First-principles data

## Zr₂IrPtSi₂ (Pmn2₁, orthorhombic)
r2SCAN+rVV10+SOC results
electronic DOS in a window of about ±0.4 eV centered on the Fermi energy: 0.451 states/eV per atom

## TiHf₅C₅N (P2/m, monoclinic), neutral native C interstitial (Cᵢ), periodic cell with 24 atoms
GGA-PBEsol results
electronic DOS in a window of about ±0.4 eV centered on the Fermi energy: 0.193 states/eV per atom

## CaPd₃Si₂ (Imm2, orthorhombic), Ta atom occupying a Ca lattice site (Ta_Ca) (site 2 of 2), substitution level 1/6
TM results
electronic DOS in a window of about ±0.4 eV centered on the Fermi energy: 0.448 states/eV per atom

## Au₃Ag₂Bi₃ (P6₃/mcm, hexagonal), neutral Ag-on-Au antisite defect (Ag_Au), periodic cell with 32 atoms
r2SCAN-L results
remark: doubtful: the cells may differ in a second way, such as a distortion that only some of them made, so their differences needn't come from the stated change
electronic DOS in a window of about ±0.4 eV centered on the Fermi energy: 0.355 states/eV per atom

## LaNi₄Ge₂ (I4/mcm, tetragonal)
r²SCAN results
electronic DOS in a window of about ±0.4 eV centered on the Fermi energy: 0.679 states/eV per atom

## L12 Pt₃In, W atom occupying an In lattice site (W_In), substitution level 1/8
r²SCAN results
electronic DOS in a window of about ±0.4 eV centered on the Fermi energy: 0.549 states/eV per atom

## La2Ni3AlGe4 (C222)
GGA-PBEsol results
electronic DOS in a window of about ±0.4 eV centered on the Fermi energy: 0.428 states/eV per atom

## VW (Pm3̄m, cubic), Mo atom occupying a vanadium lattice site (Mo_V), substitution level 1/16
GGA-PBEsol results
electronic DOS in a window of about ±0.4 eV centered on the Fermi energy: 0.819 states/eV per atom

## CoNi₃Ge₂Si₂ (Amm2, orthorhombic)
LDA results
electronic DOS in a window of about ±0.4 eV centered on the Fermi energy: 0.282 states/eV per atom

## A15 Nb₃Pt (Pm3̄n, cubic), Mo atom occupying a Pt lattice site (Mo_Pt), substitution level 1/8
HSE12s results
electronic DOS in a window of about ±0.4 eV centered on the Fermi energy: 0.778 states/eV per atom

## Ta3Cu2AuZn6 (Cmmm)
BEEF-vdW results
electronic DOS in a window of about ±0.4 eV centered on the Fermi energy: 0.380 states/eV per atom
ΔE_mix vs. P4/mmm TaCuZn₂ and P4/mmm TaAuZn₂: -0.428 meV/atom

## Ti₆AlAs₂ (P31m, trigonal)
optB88-vdW results
electronic DOS in a window of about ±0.4 eV centered on the Fermi energy: 0.649 states/eV per atom

## Zr3As2 (Pnma)
LDA results
electronic DOS in a window of about ±0.4 eV centered on the Fermi energy: 0.551 states/eV per atom

## Ca2Pt3CuAs4 (P-4m2), neutral Cu-on-As antisite (site 1 of 3), 30-atom cell
HSE results
electronic DOS in a window of about ±0.4 eV centered on the Fermi energy: 0.317 states/eV per atom

## TiIr2Al8 (Immm), Ru substituting for Ir, 1 in 6
GGA-PBEsol results
electronic DOS in a window of about ±0.4 eV centered on the Fermi energy: 0.382 states/eV per atom

## SrCaN₄ (C2, monoclinic), Ba atom occupying a Sr lattice site (Ba_Sr), substitution level 1/4
PBEsol+U results
electronic DOS in a window of about ±0.4 eV centered on the Fermi energy: 0.447 states/eV per atom

## MgPd₃Au₃ (P6₃/m, hexagonal)
r2SCAN+D3(BJ)-ATM results
electronic DOS in a window of about ±0.4 eV centered on the Fermi energy: 0.294 states/eV per atom

## Mg8LaZn4 (C2/m)
r²SCAN results
electronic DOS in a window of about ±0.4 eV centered on the Fermi energy: 0.336 states/eV per atom

## Sc₂Rh₃Sn₂ (R3m, rhombohedral), Si atom occupying a Sn lattice site (Si_Sn) (11-fold site), substitution level 1/8
TM results
electronic DOS in a window of about ±0.4 eV centered on the Fermi energy: 0.437 states/eV per atom

## GaMg3 (Pm-3m)
LDA results
electronic DOS in a window of about ±0.4 eV centered on the Fermi energy: 0.427 states/eV per atom

## A15 Mo₃Sn (Pm3̄n, cubic)
r2SCAN+SOC results
electronic DOS in a window of about ±0.4 eV centered on the Fermi energy: 0.554 states/eV per atom

## Na₂LiAu₃ (P6₃/mmc, hexagonal), Mg atom occupying a Na lattice site (Mg_Na), substitution level 1/12
r²SCAN results
electronic DOS in a window of about ±0.4 eV centered on the Fermi energy: 0.255 states/eV per atom

## Co₇Ni₂ (P3̄1m, trigonal), neutral vacancy on the Ni sublattice (V_Ni), periodic cell with 27 atoms
mBEEF results
electronic DOS in a window of about ±0.4 eV centered on the Fermi energy: 0.850 states/eV per atom
spin polarization near the Fermi level: -64.81 %
net spin magnetization integrated over the cell: 42.71 μB
largest single-site spin moment (m_max): 1.950 μB

## La2AuSb4 (P-4m2), neutral Sb-on-Au antisite, 28-atom cell
HSEsol results
electronic DOS in a window of about ±0.4 eV centered on the Fermi energy: 0.307 states/eV per atom